Q: What does transition-state theory on rev-vdW-DF2//r²SCAN+rVV10 give for 1-hexene adsorbed on amorphous SiO2 with 4.1 OH per nm² (1.45 nm² cell) (remark: not checked against measurements; one patch of a glass that a learned potential made; the slab has a lower form)?
A: The Arrhenius activation energy of molecular desorption at 250 °C is 0.56 eV, the lg(k$_{des}$/s⁻¹), molecular desorption, T = 150 °C is 10.7, the lg(k$_{des}$/s⁻¹), molecular desorption, T = 250 °C is 12.0 and the lg(k$_{des}$/s⁻¹), molecular desorption, T = 350 °C is 12.8.

Task: estimate the transition-state theory on HSE06-D3(BJ)//r²SCAN+rVV10 result for methoxo(methyl)bis(methylcyclopentadienyl)hafnium adsorbed on a full inhibitor layer of acetic acid (bound by AcOH + OH* → C2H3O2* + H2O; 6.7 per nm²), less one molecule per cell, on a-HfO$_{2}$ with an OH site density of 6.7 sites/nm² (simulation cell cross-section 1.19 nm²) (remark: not checked against measurements; one patch of a glass that a learned potential made; with estimated vibrations).
Answer: Arrhenius activation energy of molecular desorption at 250 °C 0.73 eV, lg(k$_{des}$/s⁻¹), molecular desorption, T = 150 °C 10.1, lg(k$_{des}$/s⁻¹), molecular desorption, T = 250 °C 11.8 and lg(k$_{des}$/s⁻¹), molecular desorption, T = 350 °C 12.9

Task: estimate the transition-state theory on r²SCAN+rVV10 result for HfCl4 adsorbed on a full inhibitor layer of hexafluoroacetylacetone (enol) (bound by Hhfac → C5HO2F6* + ½ H2; 2.5 per nm²), less one molecule per cell, on clean Ru(0001) (simulation cell cross-section 1.57 nm²) (remark: not checked against measurements; with estimated vibrations).
Answer: Arrhenius activation energy of molecular desorption at 250 °C 2.91 eV, log10 of the desorption prefactor of the molecularly adsorbed species in s⁻¹ at 250 °C 17.6, lg(k$_{des}$/s⁻¹), molecular desorption, T = 150 °C -17.0, lg(k$_{des}$/s⁻¹), molecular desorption, T = 250 °C -10.4 and lg(k$_{des}$/s⁻¹), molecular desorption, T = 350 °C -5.9

Q: What does transition-state theory on r²SCAN+rVV10 give for Hf(NO3)4 adsorbed on O-terminated TiN(111) with 1 ML O on the sites of the next N layer and H on 1/3 of the O atoms (simulation cell cross-section 0.93 nm²) (remark: not checked against measurements; includes a rearrangement of the surface)?
A: The Arrhenius activation energy of molecular desorption at 250 °C is 1.88 eV, the log10 of the desorption prefactor of the molecularly adsorbed species in s⁻¹ at 250 °C is 20.2, the lg(k$_{des}$/s⁻¹), molecular desorption, T = 150 °C is -2.1, the lg(k$_{des}$/s⁻¹), molecular desorption, T = 250 °C is 2.2, the lg(k$_{des}$/s⁻¹), molecular desorption, T = 350 °C is 5.0 and the lg(k$_{des}$/s⁻¹), molecular desorption, T = 450 °C is 7.1.

Task: estimate the transition-state theory on r²SCAN+rVV10 result for MoO2Br2 adsorbed on a full inhibitor layer of aniline (bound by aniline + OH* → C6H6N* + H2O; 4.5 per nm²), less one molecule per cell, on a-Al$_{2}$O$_{3}$ with an OH site density of 7.2 sites/nm² (simulation cell cross-section 1.11 nm²) (remark: not checked against measurements; one patch of a glass that a learned potential made; the slab has a lower form; with estimated vibrations).
Answer: Arrhenius activation energy of molecular desorption at 400 °C 0.75 eV, log10 of the desorption prefactor of the molecularly adsorbed species in s⁻¹ at 400 °C 18.0, lg(k$_{des}$/s⁻¹), molecular desorption, T = 250 °C 10.8 and lg(k$_{des}$/s⁻¹), molecular desorption, T = 400 °C 12.4

Task: estimate the transition-state theory on rev-vdW-DF2//r²SCAN+rVV10 result for (diethylamino)trimethylsilane adsorbed on clean W(110) (simulation cell cross-section 1.13 nm²) (remark: this method missed its lab check on desorption).
Answer: Arrhenius activation energy of molecular desorption at 250 °C 0.88 eV, lg(k$_{des}$/s⁻¹), molecular desorption, T = 150 °C 8.5, lg(k$_{des}$/s⁻¹), molecular desorption, T = 250 °C 10.5, lg(k$_{des}$/s⁻¹), molecular desorption, T = 350 °C 11.9 and lg(k$_{des}$/s⁻¹), molecular desorption, T = 450 °C 12.8

Task: estimate the transition-state theory on optB88-vdW//r²SCAN+rVV10 result for MoOCl4 adsorbed on a full inhibitor layer of 3-hexyne (bound by hexyne → C6H9* + ½ H2; 3.3 per nm²), less one molecule per cell, on clean Mo(110) (simulation cell cross-section 1.54 nm²) (remark: not checked against measurements; with estimated vibrations).
Answer: Arrhenius activation energy of molecular desorption at 400 °C 4.19 eV, lg(k$_{des}$/s⁻¹), molecular desorption, T = 250 °C -22.8, lg(k$_{des}$/s⁻¹), molecular desorption, T = 400 °C -13.8 and lg(k$_{des}$/s⁻¹), molecular desorption, T = 550 °C -8.1

Task: estimate the transition-state theory on ωB97M-V//r²SCAN+rVV10 result for (cyclopentadienyl)tris(dimethylamido)hafnium adsorbed on a full inhibitor layer of butanoic acid (bound by nPrCOOH + NH2* → C4H7O2* + NH3; 4.3 per nm²) on a-Si$_{3}$N$_{4}$ with 4.3 NH$_{2}$/nm² and 4.3 NH/nm² (simulation cell cross-section 1.16 nm²) (remark: not checked against measurements; one patch of a glass that a learned potential made; the slab has a lower form; with estimated vibrations).
Answer: Arrhenius activation energy of molecular desorption at 250 °C 0.91 eV, lg(k$_{des}$/s⁻¹), molecular desorption, T = 150 °C 8.3, lg(k$_{des}$/s⁻¹), molecular desorption, T = 250 °C 10.4 and lg(k$_{des}$/s⁻¹), molecular desorption, T = 350 °C 11.8